Simulation summary

crystal, symmetry, system, functional, remark, "hole capture barrier Eb (classical, CCD, initial charge state q = -1) [eV]", "Marcus hole-capture barrier, q = -1 [eV]"
monoclinic HfO2, P21/c, "In on Hf's site next to a vacancy of O, on the O site with 3 Hf neighbours at a mean 2.08 Å, net spin 1 μB at charge 0 and 0 μB at charge -1", DD-r²SCAN, "one charge is never the lowest (negative U); one vibration describes it poorly; the host also self-traps holes; such barriers missed their lab check, and real ones can be far lower", 1.58, 0.85